At the DFT-PBEsol level, Ga2 Na2 S3 Se1 (space group C2, No. 5) shows a static k value of 8.9.
According to r²SCAN+D3(BJ)-ATM, Cl6 Cs1 Fr1 Ti1 (space group F4̄3m, No. 216) has a static k value of 5.8.
In experiments on unstrained In1 O3 Y1 (hexagonal, P63cm), the static permittivity is 10 (298 K, impedance analysis). According to r²SCAN+D3(BJ), In1 O3 Y1 (space group Pnma, No. 62) (under biaxial strain of -0.8% in the (010) plane) has a static k value of 25.4.
According to DFT-PBEsol, Cd1 S1 Se3 Zn3 (space group P3m1, No. 156) (same cell size and shape as MgZn₃SSe₃) (remark: doubtful) has a static k value of 10.0.
According to DFT (r2SCAN), H6 K2 Ti1 (space group P6̄2m, No. 189) (same cell size and shape as K₂HfH₆) has a static k value of 12.6.
According to DFT (r2SCAN), K2 Li1 Na1 S1 Se1 (space group Pmm2, No. 25) (under biaxial strain of -1% in the (100) plane) has a static k value of 9.0.
According to DFT-PBEsol, Bi1 Cd2 O6 Sb1 (space group R3̄, No. 148) has a static k value of 26.3.
At the DFT (r2SCAN) level, Cl2 H2 K3 Na1 O2 (space group Pm, No. 6) shows a static k value of 6.9.
At the DFT-PBEsol level, Ga4InAl2N7 (space group R3m) shows a static k value of 39.7.
At the DFT (r2SCAN) level, Al1 H5 K2 (space group P4/mmm, No. 123) shows a static k value of 6.4.
At the DFT (r2SCAN) level, Ag1 Al2 Li1 S4 (space group I4̄, No. 82) shows a static k value of 7.0.
According to DFT-PBEsol, Mg1 S6 V2 (space group C2/m, No. 12) (remark: doubtful) has a static k value of 18.4.